Crystal, System, Functional, Remark, Result
"InP(100)-(2×2), ending in P dimers with one H each", surface In atom (bonded to 4 P; 1.6 Å below the surface's top heavy atom; one of 8 alike), HSE06 ΔSCF on r2SCAN+rVV10 geometries, "its lab check passed, but had no case like this", core-level In 3d5/2 binding-energy shift (relative to the substrate's own line) 0.11 eV
"hydroxylated bixbyite In2O3(111), with 3.4 bridging OH per nm²", "surface In atom (bonded to 5 O; 1.5 Å below the adsorbate-free surface's top heavy atom) beside the adsorbed product of the step OH* + aniline → NHPh* + H2O, coverage 0.56 per nm²", r2SCAN ΔSCF on r2SCAN+rVV10 geometries, the product may have lower forms, core-level In 3d5/2 binding-energy shift (relative to the substrate's own line) 0.28 eV; initial-state part of the In 3d5/2 shift (relative to the substrate's own line) 0.34 eV; final-state (screening) part of the In 3d5/2 shift (relative to the substrate's own line) -0.06 eV